Computed values

According to BEEF-vdW, Al4 Cr1 Hf1 in Pmma has a density of states N(E) averaged over approximately EF ± 0.4 eV of 0.554 states/eV per atom, a spin polarization near the Fermi level of -11.66 % and a maximum local spin moment of 1.186 μ_B.
According to HSE06 hybrid DFT, In1 Mg5 Zn2 in Fmmm has a density of states N(E) averaged over approximately EF ± 0.4 eV of 0.329 states/eV per atom.
At the r2SCAN meta-GGA level, NbCoAl in Amm2 shows a density of states N(E) averaged over approximately EF ± 0.4 eV of 0.882 states/eV per atom.
According to DFT (PBEsol), neutral interstitial In (In_i) in Co3 In2 O8 in C2/m (26 atoms/cell) (remark: doubtful: a label or description may not fit the structure that was computed) has a density of states N(E) averaged over approximately EF ± 0.4 eV of 0.484 states/eV per atom, a spin polarization near the Fermi level of -17.66 %, a total magnetic moment per cell of 0.950 μ_B and a maximum local spin moment of 0.651 μ_B.
According to DFT (PBEsol), Co1 Mo1 Si1 in F-43m (remark: doubtful: the average over energy may be far from the value at the Fermi level itself, and can even change the other way) has a density of states N(E) averaged over approximately EF ± 0.4 eV of 1.219 states/eV per atom.
At the DFT (PBEsol) level, a neutral vanadium-on-Ru antisite defect in Ag2 Ru1 V1 in P4/nmm (32 atoms/cell) shows a density of states N(E) averaged over approximately EF ± 0.4 eV of 0.552 states/eV per atom.
According to optPBE-vdW, the neutral H interstitial (H_i) in Cu1 Sb5 Ti10 in C2 (32 atoms/cell) has a density of states N(E) averaged over approximately EF ± 0.4 eV of 0.938 states/eV per atom.
According to r2SCAN meta-GGA, In3 Mg5 Sr2 in C222 has a density of states N(E) averaged over approximately EF ± 0.4 eV of 0.432 states/eV per atom.
According to r2SCAN+SOC, L11 PtCu has a density of states N(E) averaged over approximately EF ± 0.4 eV of 0.501 states/eV per atom.
According to HSE06 hybrid DFT, a neutral Ni vacancy defect (Vac_Ni) (next to 6 Fe and 6 Ni) in Fe2 Ni7 in P-31m (27 atoms/cell) has a density of states N(E) averaged over approximately EF ± 0.4 eV of 0.259 states/eV per atom, a spin polarization near the Fermi level of -32.79 %, a total magnetic moment per cell of 35.76 μ_B and a maximum local spin moment of 3.319 μ_B.
According to mBEEF, Ag8 Al4 Y1 in C2/m has a density of states N(E) averaged over approximately EF ± 0.4 eV of 0.327 states/eV per atom.
At the HSE06 hybrid DFT level, a neutral Zn vacancy defect (Vac_Zn) in Rh1 Y6 Zn1 in C2/m (32 atoms/cell) shows a density of states N(E) averaged over approximately EF ± 0.4 eV of 0.957 states/eV per atom.
At the WC level, a neutral Ge-on-P antisite defect (Ge_P) in Fe2 Ge1 P1 Y1 in I4mm (25 atoms/cell) (remark: doubtful: the average over energy may be far from the value at the Fermi level itself, and can even change the other way) shows a density of states N(E) averaged over approximately EF ± 0.4 eV of 0.737 states/eV per atom.
At the r2SCAN meta-GGA level, a Te-on-Sb substitution (Te_Sb) (site 3 of 3) in As3 In8 Sb5 in P-1 (10% Te substitution) shows a density of states N(E) averaged over approximately EF ± 0.4 eV of 0.490 states/eV per atom.
According to HISS, NiBi3 in Pnma has a density of states N(E) averaged over approximately EF ± 0.4 eV of 0.384 states/eV per atom.
According to DFT (PBEsol), C1 In1 Ni1 Rh2 in P4/mmm has a density of states N(E) averaged over approximately EF ± 0.4 eV of 0.585 states/eV per atom.